Simulation summary

Calculations on the band of the Si-H stretch of SiH bonded to Ge and two Si (one mode per cell) at the reacting site after the step SiH3CH3(g) → SiH2CH3* + H* (at the two atoms of one dimer (bare Si and bare Ge)) on clean 2×1-reconstructed Si(001) surface (2.4 nm² supercell) with GGA-PBEsol (remark: the product may have lower forms) yield a harmonic wavenumber of 2089 cm-1.
Calculations on the band of the skeletal bend at Si bonded to C and three O (the higher in wavenumber of 2 such; one mode per cell) at the reacting site after the step O-H* + SiPh(OMe)3 → O-SiPh(OMe)2* + MeOH on a-SiO2 (4.1 OH/nm²) (1.5 nm² supercell) with r2SCAN+rVV10 (remark: such values missed their lab check in r2SCAN+rVV10; one small patch, and a learned potential made the glass; the product may have lower forms; less sure, as it couples to atoms that were held) yield a harmonic wavenumber of 770 cm-1.